First-principles data

Ir2NiSi6 [P-3m1]; SevenNet-l3i5 (machine-learned potential) (remark: without LO-TO splitting); top optical phonon: 324 cm⁻¹
Rb2NaNbSe4 [I-42m]; DFT (r2SCAN) (remark: without LO-TO splitting); top optical phonon: 309 cm⁻¹
rhombohedral MgHgS₂ [R3̄m]; r2SCAN+D3(BJ) (remark: without LO-TO splitting); top optical phonon: 396 cm⁻¹
MoPt2-type WPt₂, +1% biaxial strain in the (001) plane; hybrid DFT (HSE06) (remark: without LO-TO splitting); top optical phonon: 194 cm⁻¹